DFT results

Crystal & Symmetry & Case & Functional & Result \\
\hline
cubic Cs3InBr6 & Fm-3m & - & LDA & average volume per atom 40.4 A^3/atom \\
CsInBiH & P3m1 & +2% biaxial strain in the (0001) plane & r²SCAN & average volume per atom 34.4 A^3/atom \\
tetragonal MgAg4P2 & P4_2/mnm & - & r²SCAN & crystal density 6.619 g/cc; average nearest-neighbor distance 2.501 angstrom; unit cell dimension a 7.762 angstrom; unit cell dimension c 4.312 angstrom; average of the 9 shortest interatomic distances from the Ag site 2.875 angstrom \\
rhombohedral CsIO3 & R3m & biaxially strained by -2.4% in the (0001) plane & r²SCAN & lowest optical-branch frequency at the BZ center (negative for an imaginary mode) 80.25 cm-1 \\